Calculated properties

PET-OMat-S (machine-learned potential) gives CuHfNS in R-3m an elastic stiffness c44 of 62.46 GPa, a Poisson's ratio (Voigt–Reuss–Hill average) of 0.337, a polycrystalline P-wave velocity of 4.962 km/s, a S-wave velocity of the polycrystalline material of 2.458 km/s and a Debye temperature from elastic constants of 339.8 K. DFT (LDA) gives Rb2MgFeH6 in P-3m1 an elastic stiffness c44 of 6.94 GPa, a Poisson's ratio (Voigt–Reuss–Hill average) of 0.253, a polycrystalline P-wave velocity of 3.782 km/s, a S-wave velocity of the polycrystalline material of 2.176 km/s and a Debye temperature from elastic constants of 299.9 K. PET-OMat-S (machine-learned potential) gives KRuS3 in R-3m an elastic stiffness c44 of 2.92 GPa, a Poisson's ratio (Voigt–Reuss–Hill average) of 0.322, a polycrystalline P-wave velocity of 3.336 km/s, a S-wave velocity of the polycrystalline material of 1.710 km/s and a Debye temperature from elastic constants of 198.1 K. DFT-PBEsol predicts that CuInMgPt in F-43m has an elastic stiffness c44 of 71.60 GPa and a Poisson's ratio (Voigt–Reuss–Hill average) of 0.389. PET-OMat-S (machine-learned potential) predicts that Mg3Ni4Ti in P4/mmm has an elastic stiffness c44 of 66.28 GPa, a Poisson's ratio (Voigt–Reuss–Hill average) of 0.315, a polycrystalline P-wave velocity of 5.369 km/s, a S-wave velocity of the polycrystalline material of 2.788 km/s and a Debye temperature from elastic constants of 385.1 K. MACE-MPA-0 (machine-learned potential) gives Pt4Rh7Ru in P-3m1 an elastic stiffness c44 of 99.42 GPa and a Poisson's ratio (Voigt–Reuss–Hill average) of 0.310. SevenNet-l3i5 (machine-learned potential) gives SrLa4Pt4 in I4/m an elastic stiffness c44 of 7.29 GPa, a Poisson's ratio (Voigt–Reuss–Hill average) of 0.389, a polycrystalline P-wave velocity of 2.732 km/s, a S-wave velocity of the polycrystalline material of 1.166 km/s and a Debye temperature from elastic constants of 123.8 K. DFT-PBEsol predicts that RhS2Te in R-3m has an elastic stiffness c44 of 0.21 GPa. MACE-MPA-0 (machine-learned potential) predicts that Fe3Ni7Pt2 in P-4m2 has an elastic stiffness c44 of 127.2 GPa and a Poisson's ratio (Voigt–Reuss–Hill average) of 0.298. PET-MAD-S 1.6 (machine-learned potential) gives Sb6Ti6Zr in P6/mmm an elastic stiffness c44 of 58.06 GPa, a Poisson's ratio (Voigt–Reuss–Hill average) of 0.233, a polycrystalline P-wave velocity of 5.048 km/s, a S-wave velocity of the polycrystalline material of 2.977 km/s and a Debye temperature from elastic constants of 362.3 K. MACE-MPA-0 (machine-learned potential) gives AgPd5Sn3 in P6_3/mcm an elastic stiffness c44 of 15.14 GPa, a Poisson's ratio (Voigt–Reuss–Hill average) of 0.398, a polycrystalline P-wave velocity of 3.758 km/s, a S-wave velocity of the polycrystalline material of 1.550 km/s and a Debye temperature from elastic constants of 200.2 K. HSE06+D3 gives AlClSe in P3m1 an elastic stiffness c44 of 2.49 GPa and a Poisson's ratio (Voigt–Reuss–Hill average) of 0.272.